Computed values

We ran OFR2 on orthorhombic ordered Y4BiTe0.5S2.5 (space group Immm) (remark: doubtful: it includes the strain energy of another functional's geometry) and found that its energy of mixing from Y4BiTe3 and Y4BiS3 in the Cmmm structure is 71.63 meV/atom.
When orthorhombic Bi1 S1 Te2 Y4 (space group Imma) is calculated with OFR2 (remark: doubtful: it includes the strain energy of another functional's geometry), the energy of mixing from Y4BiTe3 and Y4BiS3 in the Cmmm structure is 83.27 meV/atom.